Calculations on 3C-SiC (F-43m) with Te on 3.12% of the Si sites (1.5×10²¹ cm⁻³) (periodic array of neutral dopants, at the undoped r2SCAN lattice, site symmetry -43m) with r2SCAN meta-GGA (remark: not checked against measurements; another form is close in energy, and other methods may prefer it) yield an average first-shell distance around tellurium of 2.053 angstrom, a deviation of the tellurium position from the ideal site of 0.00 angstrom, an average first-shell distance around the replaced atom in the undoped lattice of 1.887 angstrom, a mean lattice strain Δa/a on cell relaxation of 0.417 %, a doping-induced linear strain coefficient β (ε = βN) of 2.76 Å^3 and a computed strain-only band gap change ΔE_g on doping of 0.008 eV.

Calculations on InAs (F-43m) with Te on 3.7% of the As sites (6.6×10²⁰ cm⁻³) (periodic array of neutral dopants, at the undoped r2SCAN+rVV10 lattice, site symmetry -43m) with r2SCAN meta-GGA (remark: not checked against measurements) yield an average first-shell distance around tellurium of 2.868 angstrom, a deviation of the tellurium position from the ideal site of 0.00 angstrom and an average first-shell distance around the replaced atom in the undoped lattice of 2.634 angstrom.